Simulation summary

Q: What does Boltzmann equation in the hybrid HSE06 give for K2NiF4-type AlNdCaO4 in I4mm, No. 107?
A: The coherence fraction κC/κL at room temperature (HSE06, BTE) is 8.23 %, the max/min LTC anisotropy at room temperature (DFT-HSE06 + BTE) is 1.36, the lowest principal lattice thermal conductivity κ_lat at room temperature with the HSE06 hybrid functional is 5.47 W m-1 K-1, the mean relative phonon linewidth at room temperature (BTE, HSE06) is 2.98 % and the average κL at room temperature (HSE06, BTE) is 6.77 W m-1 K-1.

Q: What does Boltzmann equation in the hybrid HSE06 give for Al2Si2O7 in C2/c?
A: The coherence fraction κC/κL at room temperature (HSE06, BTE) is 2.55 %, the max/min LTC anisotropy at room temperature (DFT-HSE06 + BTE) is 1.15, the lattice thermal conductivity along the least conductive direction at room temperature (BTE, HSE06) is 20.47 W m-1 K-1, the mode-averaged phonon linewidth normalized by frequency at room temperature with the HSE06 hybrid functional is 0.8 % and the average κL at room temperature (HSE06, BTE) is 21.69 W m-1 K-1.

Q: What does Boltzmann equation in the hybrid HSE06 give for trigonal InTiZrN in P-3m1, No. 164?
A: The coherence fraction κC/κL at room temperature (HSE06, BTE) is 0.52 % and the mean relative phonon linewidth at room temperature (BTE, HSE06) is 0.66 %.

Task: estimate the Boltzmann equation in the hybrid HSE06 result for BaLu2O4 in Pnma.
Answer: coherence fraction κC/κL at room temperature (HSE06, BTE) 6.30 %, max/min LTC anisotropy at room temperature (DFT-HSE06 + BTE) 2.41, lowest principal lattice thermal conductivity κ_lat at room temperature with the HSE06 hybrid functional 4.21 W m-1 K-1, mean relative phonon linewidth at room temperature (BTE, HSE06) 2.20 % and average κL at room temperature (HSE06, BTE) 6.37 W m-1 K-1